First-principles data

Compound, Space group, Theory, Electronic density of states near the Fermi level (within about 0.2 eV) [states/eV per atom], Spin polarization near E_F [%], Maximum local spin moment [μB]
NbVCo2Sb2, P-4m2, r2SCAN, 0.577, 97.03, 2.121